Simulation summary

- Sn2ZnBeAs4 (I-4, tetragonal), Ga atom occupying a Sn lattice site (site 1 of 2), 1 in 10: DFT (r2SCAN) unit-cell edge length a 5.709 Å, c-axis lattice parameter 11.49 Å, avg. dopant–NN distance (4 neighbors) 2.483 Å, ΔV/V (per-atom volumes) -1.244 %
- SnNiPtSc(110) (F-43m, cubic), 9.0 Å film: DFT (r2SCAN) surface formation energy 1.16 J m-2
- CrNb2Ta2N5(110) (I4mm, tetragonal), 4.3 Å film: DFT (PBEsol) (remark: not the ground state) total magnetic moment per atom 0.11 Bohr magnetons per atom
- ordered Sn0.125Si0.875C (Fmm2, orthorhombic), P atom occupying a Si lattice site (site 1 of 3), 1 in 14: DFT (r2SCAN) unit-cell edge length a 6.278 Å, unit-cell edge length b 12.54 Å, c-axis lattice parameter 8.821 Å, avg. dopant–NN distance (4 neighbors) 1.822 Å, ΔV/V (per-atom volumes) -0.731 %
- MnSrSb2(100) (P4/nmm, tetragonal), 6.5 Å film: BLYP (remark: not the ground state; doubtful: it includes the strain energy of another functional's geometry) surface formation energy 0.51 J m-2
- TcCoSr2O6 (I4/m, tetragonal): DFT (r2SCAN) (remark: not the ground state) ΔHf -2.26 eV per atom
- Al3TiRh6Ir6 (Fmm2, orthorhombic): DFT (PBEsol) electronic density of states near the Fermi level (within about 0.4 eV) 0.889 states/eV per atom, Voigt–Reuss–Hill shear modulus 118.9 GPa, Hill-averaged Young's modulus 312.2 GPa, highest Gamma-point phonon wavenumber of the calculated cell 297.3 cm⁻¹, alloy formation enthalpy from the Pmmm parent compounds Ir3Rh3Al2 and Ir3Rh3Ti2 -9.547 meV per atom, VRH Poisson's ratio 0.313
- SnPb3SSe3 (Pmm2, orthorhombic), Cl atom occupying a Se lattice site (site 2 of 3), 1 in 12: DFT (r2SCAN) (remark: doubtful: the cells may differ in a second way, such as a distortion that only some of them made, so their differences needn't come from the stated change) energy of substitution -0.37 eV
- ZnAgMgSr(11-20) (R3m, rhombohedral), 4.7 Å film: WC electronic density of states near the Fermi level (within about 0.2 eV) 0.598 states/eV per atom
- Mn8P2Sb5As (Cm, monoclinic): MACE-MPA-0 (machine-learned potential) (remark: doubtful) Voigt–Reuss–Hill shear modulus 39.28 GPa, Hill-averaged Young's modulus 97.45 GPa, highest Gamma-point phonon wavenumber of the calculated cell 251.5 cm⁻¹, alloy formation enthalpy from the Pm parent compounds Mn4PAs3 and Mn4PSb3 34.20 meV per atom, VRH Poisson's ratio 0.240, longitudinal acoustic velocity (polycrystalline average) 4.065 km s⁻¹
- SnNi2U2 (P4/mbm, tetragonal): BEEF-vdW electronic density of states near the Fermi level (within about 0.2 eV) 1.571 states/eV per atom, spin polarization P close to the Fermi level 58.33 %, maximum site-projected spin moment 0.957 Bohr magnetons
- Y4CTe2 (C2/m): DFT (PBEsol) mean atomic volume 24.0 Å³/atom
- 1T-CrTe2 (P-3m1, trigonal): DFT-LDA (remark: doubtful: it includes the strain energy of another functional's geometry) ΔHf -0.07 eV per atom
- IrNb3 (Pm-3n, cubic): HSEsol electronic density of states near the Fermi level (within about 0.4 eV) 0.466 states/eV per atom
- OsNaKCl6 (P312, trigonal), Zn atom occupying a Na lattice site, 1 in 6: CAM-B3LYP (remark: doubtful) theoretical widest band gap in the vicinity of the Fermi level 1.798 eV
- Cs2InBr5 (P4/mmm): PBEsol+D3 elastic stiffness constant C44 6.07 GPa, VRH Poisson's ratio 0.308, longitudinal acoustic velocity (polycrystalline average) 2.425 km s⁻¹, polycrystalline transverse sound velocity 1.278 km s⁻¹, Debye temperature (elastic) 125.7 K